Mo6GaAs (space group Pm-3) by PET-OMAD-S (machine-learned potential) -> longitudinal speed of sound in a polycrystal 6.301 km/s, transverse speed of sound in a polycrystal 3.502 km/s, elastic Debye temperature 473.1 K
trigonal Ti3Hf3C4 (space group P3m1, no. 156), P = 16 GPa by r2SCAN meta-GGA -> volume 12.7 Å³/atom
fcc Pb by DFT-LDA -> elastic constant C44 16.28 GPa [experiment: C44 14.4 GPa (single crystal, 293 K, adiabatic, vibrating rod resonance)]
CuPt-ordered Ga2PAs by GFN1-xTB (tight binding) -> energy relative to the P3m1 order with 17% unlike pairs -6.092 meV/atom
wurtzite MgTe, +0.8% isotropic strain within the (11-20) plane by DFT (PBE) -> energy relative to the unstrained cell 0.703 meV/atom, mean in-plane stress, positive in tension 0.421 GPa
monoclinic La4PO4Cl (space group C2/m, no. 12), at the lattice parameters of Y4PO4Cl by DFT (PBE) -> mean distance to the nearest neighbour 2.400 Å, mean distance from the La site to its 4 nearest neighbours 2.321 Å
monoclinic Ge4SSe3 (space group Pm, no. 6), under uniaxial strain of +0.5% in the [001] direction by DFT-LDA -> calculated smallest direct gap 0.905 eV
monoclinic NbTa3O10 (space group Pm, no. 6), P = 10 GPa by DFT (PBEsol) -> volume 13.2 Å³/atom
Ag9InSnSb (space group P4mm), +2.4% uniaxial strain along [110], other dimensions held by DFT (PBEsol) -> calculated band gap 0.00 eV
tetragonal Hf2CaSrO6 (space group P4/mmm, no. 123) by DFT-LDA -> lattice constant a 4.031 Å, lattice constant c 8.062 Å, density 7.359 g/cm³, mean distance to the nearest neighbour 2.177 Å
Zr3Si3N8 (space group P-6) by MACE-MPA-0 (machine-learned potential) -> volume 13.5 Å³/atom
trigonal Sn2SSe3 (space group P-3m1, no. 164) by r2SCAN+D3(BJ) -> volume 25.4 Å³/atom